DFT results

Calculations on Ca2TiTaO6 in P4/mmm with DFT-r2SCAN yield a theoretical electronic band gap of 0.00 eV.
Calculations on zinc sulfide in P6$_3$/mmc, no. 194 with SevenNet-l3i5 (machine-learned potential) yield an energy relative to the P63mc phase of 301.9 meV/atom.
Calculations on a sheet of YVS6 (+1.2% biaxial strain in its plane) with DFT-PBEsol yield an average nearest-neighbour interatomic distance of 2.279 Å, a thickness d from the bottommost to the topmost atom of 6.248 Å, a shortest V nearest-neighbour distance of 2.398 Å and a d$_{max}$ from V to its first coordination shell of 2.650 Å.
With r2SCAN+D3(BJ), we obtain for orthorhombic silicon diselenide in Ibam, no. 72 (-1.5% biaxial strain in the (100) plane) an electron effective mass m* of 0.65 m_e.
With PBE+D3, we obtain for B$_4$NAs$_3$ in Pmm2, no. 25 (remark: doubtful: it includes the strain energy of another functional's geometry) a formation energy from the elements of 0.03 eV per atom.
Calculations on LiC in Immm, no. 71 with GLLB-SC (remark: doubtful) yield an electron effective mass m* of 0.76 m_e.
With DFT-HSE06, we obtain for Cs$_4$PCl in P$\bar{6}$m2, no. 187 a theoretical electronic band gap of 0.85 eV.
With DFT-PBEsol, we obtain for Rh$_3$Co$_7$ in P3m1, no. 156 (+1% biaxial strain in the (0001) plane) (remark: doubtful) an energy difference ΔE with respect to the unstrained lattice of 3.606 meV/atom.
With DFT-PBE, we obtain for TaW$_2$Mo$_2$C$_5$ in P3m1, no. 156 (at 6 GPa) an electronic density of states near the Fermi level (within about 0.2 eV) of 0.280 states/eV per atom.
With r2SCAN+D3(BJ), we obtain for W$_2$SSe$_2$Te in P3m1, no. 156 (P3m1 order with 5% unlike pairs) a relative energy taking the P3m1 atomic ordering with 0% unlike-species pairs as zero of 0.762 meV/atom.
Calculations on strontium lanthanum aluminate in I4mm, no. 107 with HSE06@PBE yield a theoretical electronic band gap of 4.99 eV.
With DFT-PBE, we obtain for HfZrN in Cmmm a formation energy from the elements of -1.26 eV per atom.
With PBE+U, we obtain for Pb2VReO6 in C2/m a formation energy from the elements of -1.88 eV per atom.
With DFT-PBE, we obtain for Fe$_2$PtPdNi$_4$ in Pmmm, no. 47 an electronic density of states near the Fermi level (within about 0.2 eV) of 0.767 states/eV per atom, a spin polarization near the Fermi level of -61.03 % and a maximum local spin moment of 2.954 μB.
With MACE-MPA-0 (machine-learned potential), we obtain for RuCo2PdSi8 in P2/m a K$_0$ of 167 GPa.
Calculations on MoRu in P4/mmm with DFT (LDA) yield a mean atomic volume of 14.0 A^3/atom.